First-principles data

monoclinic InNbO6Sr2 (P21/c, #14), (010) face, 11.5 Å film; HSE06; ionization potential (IP) 6.69 eV
rhombohedral tin sesquioxide (R-3, #148); r2SCANh; strong-absorption edge at α = 10 × 10⁴ cm⁻¹ 3.759 eV; R at 589 nm 13.40 %; index of refraction at 589 nm 2.155; extinction coefficient at 589 nm 0.000; index of refraction at 193 nm 1.751; extinction coefficient at 193 nm 0.817
monoclinic AlH6IO4 (C2/c, #15), Al-site Ge (Ge_Al), 1 in 4; HSE06; calculated largest eigenvalue gap in the neighborhood of the Fermi level 1.831 eV; calculated ε(lowest unoccupied) − ε(highest occupied) 1.831 eV; total spin moment per cell 1 μ_B; maximum site-projected spin moment 0.265 μ_B
orthorhombic S4SnTi (Imma, #74), (110) face, 10.0 Å film; LDA; CBM depth below vacuum 5.47 eV
tetragonal B2Nb2Ru (P4/mnc, #128); PBEsol; density of states N(E) averaged over approximately E_F ± 0.4 eV 0.564 states/eV per atom
rhombohedral CrN4NbTi2 (R3m, #160), neutral interstitial N (N_i), 32-atom cell, from the pure elements; PBEsol; ΔE_f 4.99 eV
Ag2Cr2TiSe6 (P-31m), (10-11) surface, 8.3 Å film; r2SCAN; net magnetic moment μ 0.55 μB/atom
trigonal Ag2F6Ir (P-31m, #162), neutral F monovacancy (V_F), 27-atom cell; HSE06; total spin moment per cell 2 μ_B; maximum site-projected spin moment 0.776 μ_B
Sc3NiAl3Si2, (10-10) film, about 11 Å thick (on the ordered crystal's own axes); HSE06; density of states N(E) averaged over approximately E_F ± 0.2 eV 0.215 states/eV per atom
tetragonal tungsten mononitride (I41md, #109); HSE06; density of states N(E) averaged over approximately E_F ± 0.4 eV 0.306 states/eV per atom
orthorhombic AuGe3Sr2 (Fmmm, #69), Ge-site Ga (Ga_Ge) (site 2 of 2), 1 in 12; r2SCAN; substitutional energy -0.05 eV
monoclinic GeMo5Nb6 (C2/m, #12), Mo-site Ta (Ta_Mo) (site 3 of 3), 1 in 10; r2SCAN+rVV10+SOC; density of states N(E) averaged over approximately E_F ± 0.4 eV 0.620 states/eV per atom
tetragonal Al4Fe5Si (P4/mmm, #123); vdW-DF2 (remark: doubtful: it includes the strain energy of another functional's geometry); E_f -0.30 eV atom⁻¹
orthorhombic Mg3MnN3 (Cmcm, #63), neutral Mg monovacancy (V_Mg) (5-fold site), 28-atom cell, from the pure elements; r2SCAN+rVV10; ΔE_f 3.42 eV
monoclinic Al9Ga13In2N15P9 (Cm, #8), middle pair; HSE06; density of states N(E) averaged over approximately E_F ± 0.4 eV 0.040 states/eV per atom
orthorhombic zinc selenide (Pmmn, #59), (010) face, 12.3 Å film; r2SCAN; surface energy σ 0.23 J/m^2; vs observed: ZnSe (F-43m): surface energy 0.6 J/m² ((110) face, fracture energy, fracture experiments)
Nb2PtGa3 (P63/mmc), neutral Pt vacancy, 36-atom cell; AM05; density of states N(E) averaged over approximately E_F ± 0.4 eV 0.421 states/eV per atom
Al8C3N4 (R-3m), Se substituting for C (4-fold site), 1 in 12; LDA (remark: doubtful: it includes the strain energy of another functional's geometry); substitutional energy 0.92 eV
orthorhombic FeHTi (Pmma, #51); PET-OMat-S (machine-learned potential); V/N 9.4 Å³/atom
orthorhombic B3NbSc (Cmcm, #63), neutral Nb monovacancy (V_Nb), 50-atom cell, from the pure elements; r2SCAN; ΔE_f 5.27 eV
BaPdAgZn, (11-20) film, about 9 Å thick, with Cu for the outermost Ag; HSE06; density of states N(E) averaged over approximately E_F ± 0.2 eV 0.331 states/eV per atom
orthorhombic AuCu14Rh (Amm2, #38), neutral Au antisite on the Cu site (Au_Cu) (site 1 of 7), 48-atom cell; r2SCAN+SOC; density of states N(E) averaged over approximately E_F ± 0.4 eV 0.367 states/eV per atom
tetragonal AlMn5Nb4 (P4/mmm, #123), (110) face, 6.4 Å film; r2SCAN (remark: doubtful: it includes the strain energy of another functional's geometry); surface energy σ 2.03 J/m^2
Ta3V3CrGa (R3); MACE-MPA-0 (machine-learned potential); V/N 15.1 Å³/atom
CrTi2ZrN4 (P4/mmm), Nb substituting for Zr, 1 in 4; PBEsol; density of states N(E) averaged over approximately E_F ± 0.4 eV 0.424 states/eV per atom; spin polarization ratio near the Fermi energy 6.10 %; maximum site-projected spin moment 2.255 μ_B
tetragonal Al2Ti (I41/amd, #141), Ti-site Ag (Ag_Ti), 1 in 8; HSE06; density of states N(E) averaged over approximately E_F ± 0.4 eV 0.321 states/eV per atom
tetragonal Fe2PdPt (P4/mmm, #123), (110) face, 9.5 Å film; HSE06 (remark: doubtful: the run may have ended in a false, metastable or unconverged electronic or spin state); density of states N(E) averaged over approximately E_F ± 0.2 eV 0.353 states/eV per atom; spin polarization ratio near the Fermi energy -42.49 %; maximum site-projected spin moment 3.565 μ_B
Zr2TiGeO8 (P2), Si substituting for Ge, 1 in 4; r2SCAN; substitutional energy -2.69 eV
Al4Hf2ZrC6 (R3m), B substituting for C (site 2 of 6), 1 in 24; HSE06 (remark: doubtful: it includes the strain energy of another functional's geometry); substitutional energy 2.42 eV
orthorhombic ZnSnN2 (Pna21), (010) surface, 10.1 Å film; HSE06; calculated bandgap energy 1.42 eV
tetragonal AuPtRhTi (I-4m2, #119); r2SCAN; density of states N(E) averaged over approximately E_F ± 0.2 eV 0.472 states/eV per atom; Fermi velocity averaged over the Fermi surface 4.551 10⁵ m/s
monoclinic Cu2SSe3SiZn (Cm, #8); r2SCAN+rVV10; orientationally averaged effective hole mass (harmonic average) 0.388 m_0